First-principles data

With DFT (PBEsol), we obtain for Li2BaSe2 (I4/mmm) a m_h* (harmonic average over directions) of 0.543 m₀, a G_H of 24.95 GPa, a VRH-averaged elastic modulus E of 62.28 GPa, an elastic stiffness coefficient c11 of 89.92 GPa and an elastic stiffness coefficient c12 of 10.95 GPa.